optB88-vdW//rev-vdW-DF2 run on SiH(CH₃)₃(ad) → Si(CH₃)₃(ad) + H(ad) on Cp/Mo(110) (Cp precoverage 2.3 × 10¹⁴ cm⁻²), 1.75 nm² cell (remark: the same calculation in rev-vdW-DF2 missed its lab check on clean surfaces' barriers; any barrier to entering the layer is left out) finished: saddle-point energy with respect to the gaseous reactant = -0.69 eV
optB88-vdW//rev-vdW-DF2 run on conversion of adsorbed HCOOH to adsorbed HCOO plus adsorbed hydrogen on Ru(101̄5) covered beforehand by 2.2 TMM per nm², 1.35 nm² cell, tmm: trimethylenemethane (remark: the same calculation in rev-vdW-DF2 missed its lab check on clean surfaces' barriers; the layer has a lower arrangement that the search missed; the barrier may be too high, as the path starts above the reactants' lowest state; counts from the reactant's rearranged layer; the top may be too high, as its layer is in a higher form than the reactant's; the search may have missed a lower arrangement of the layer; any barrier to entering the layer is left out) finished: saddle-point energy with respect to the gaseous reactant = -0.64 eV